First-principles data

DFT (PBEsol) predicts that Br4 Cl2 In1 Rb1 Sn1 (C2) (-2.4% (001) biaxial strain) has an average high-frequency dielectric constant of 3.412 and a n_∞ (orientational average) of 1.847. DFT (PBEsol) predicts that K2LiSb (R3m) (remark: doubtful) has an average high-frequency dielectric constant of 7.386 and a n_∞ (orientational average) of 2.718. DFT (PBEsol) predicts that Ba1 S4 Sn2 Sr1 (P2/m) (remark: doubtful) has an average high-frequency dielectric constant of 8.414 and a n_∞ (orientational average) of 2.901. DFT (r2SCAN) predicts that Cs3 H4 K1 (Pm-3m) has an average high-frequency dielectric constant of 2.800, a n_∞ (orientational average) of 1.673 and an extraordinary minus ordinary refractive index of 0.000. r2SCAN+D4 predicts that F4 O2 Rb2 Te1 (C2/m) has an average high-frequency dielectric constant of 2.345 and a n_∞ (orientational average) of 1.531. DFT-LDA predicts that Cs1 H1 O1 (Cmc21) has an average high-frequency dielectric constant of 2.989 and a n_∞ (orientational average) of 1.729. AM05 gives Br1 Cd1 Cl2 Cs1 (P4/mmm) (remark: doubtful) an average high-frequency dielectric constant of 3.739, a n_∞ (orientational average) of 1.934 and an extraordinary minus ordinary refractive index of 0.064. DFT (r2SCAN) gives Hf2 O8 Si1 Zr1 (I-4) an average high-frequency dielectric constant of 4.439, a n_∞ (orientational average) of 2.107 and an extraordinary minus ordinary refractive index of -0.068. EV93 gives Al2 Se4 Zn1 (P-42m) ([110] axis strained uniaxially by +1.5%) an average high-frequency dielectric constant of 5.732 and a n_∞ (orientational average) of 2.394. DFT (PBEsol) predicts that Ag2 Al2 S1 Se2 Te1 (C2) (+1% biaxial strain parallel to (001), zero out-of-plane strain) (remark: doubtful) has an average high-frequency dielectric constant of 7.574 and a n_∞ (orientational average) of 2.752. DFT (PBEsol) gives Al2 Te3 (Cc) an average high-frequency dielectric constant of 8.775 and a n_∞ (orientational average) of 2.962. DFT (PBEsol) predicts that NaBiF4 (I41/amd) has an average high-frequency dielectric constant of 2.841, a n_∞ (orientational average) of 1.686 and an extraordinary minus ordinary refractive index of 0.082. DFT (PBEsol) predicts that Br3 I1 Pt2 (P1) (-2% (001) biaxial strain) (remark: doubtful) has an average high-frequency dielectric constant of 8.815 and a n_∞ (orientational average) of 2.969. EV93 gives NaLaIn2Cl6 (R3) an average high-frequency dielectric constant of 3.167, a n_∞ (orientational average) of 1.780 and an extraordinary minus ordinary refractive index of -0.010. DFT (PBEsol) gives As3 Cd3 S1 Sc3 Se2 (Cm) (remark: doubtful: it relaxed to a cell whose proportions differ from the given one's by over 8%) an average high-frequency dielectric constant of 8.014 and a n_∞ (orientational average) of 2.831. r2SCAN+D3(BJ)-ATM gives Br2 Cl4 In1 Li1 Na2 (P1) ([100] axis strained uniaxially by -0.8%) an average high-frequency dielectric constant of 2.732 and a n_∞ (orientational average) of 1.653. HLE16 predicts that Ba1 O4 Pb3 (I4mm) has an average high-frequency dielectric constant of 4.049, a n_∞ (orientational average) of 2.012 and an extraordinary minus ordinary refractive index of -0.174. DFT (PBEsol) predicts that Ba4Te3O (Pm-3m) (remark: doubtful) has an average high-frequency dielectric constant of 6.173 and a n_∞ (orientational average) of 2.485. DFT (PBEsol) gives Hf3N4 (C2/m) (-2.25% biaxial strain in the (001) plane, other dimensions held) (remark: doubtful) an average high-frequency dielectric constant of 10.64 and a n_∞ (orientational average) of 3.262. DFT (r2SCAN) predicts that Be1 Cd1 Se2 (Pna21) has an average high-frequency dielectric constant of 6.078 and a n_∞ (orientational average) of 2.465. SG4 gives Ba1 Bi1 O6 Sr1 Ta1 (R3) an average high-frequency dielectric constant of 5.494, a n_∞ (orientational average) of 2.344 and an extraordinary minus ordinary refractive index of -0.048. DFT (r2SCAN) predicts that Ag5 Br1 I4 (I4/mmm) (+1% (110) biaxial strain) has an average high-frequency dielectric constant of 6.149 and a n_∞ (orientational average) of 2.480. DFT (PBEsol) predicts that F6 K2 Pb1 Sn1 (Pm) has an average high-frequency dielectric constant of 2.617 and a n_∞ (orientational average) of 1.618. DFT (PBEsol) gives Cd1 Ge1 O5 Si1 (C2/c) an average high-frequency dielectric constant of 4.047 and a n_∞ (orientational average) of 2.012. DFT (r2SCAN) predicts that Ag1 Ca1 Cl6 Na1 Pb1 (R3) has an average high-frequency dielectric constant of 3.205, a n_∞ (orientational average) of 1.790 and an extraordinary minus ordinary refractive index of -0.003. DFT (r2SCAN) gives Cs3 Pd2 Rb1 Te4 (C2) (remark: doubtful: the k-mesh, or the interpolation on it, may be too coarse) an average high-frequency dielectric constant of 6.512. DFT (r2SCAN) predicts that B1 Bi1 Ca1 O4 (C2/m) has an average high-frequency dielectric constant of 3.857 and a n_∞ (orientational average) of 1.964. GAM predicts that Na4LiInO4 (C2) (remark: doubtful) has an average high-frequency dielectric constant of 3.466 and a n_∞ (orientational average) of 1.862. DFT (r2SCAN) predicts that Cd1 S1 Se1 Zn1 (Pm) has an average high-frequency dielectric constant of 5.923 and a n_∞ (orientational average) of 2.434. r2SCAN+D3(BJ)-ATM gives Ca2 O6 Os1 (P-3) an average high-frequency dielectric constant of 7.137 and a n_∞ (orientational average) of 2.672. DFT (r2SCAN) predicts that Ca1 Se4 W1 (I41/a) (remark: doubtful) has an average high-frequency dielectric constant of 7.603 and a n_∞ (orientational average) of 2.757. DFT (r2SCAN) gives K1 Po2 Rb3 (P-4m2) an average high-frequency dielectric constant of 3.516 and a n_∞ (orientational average) of 1.875.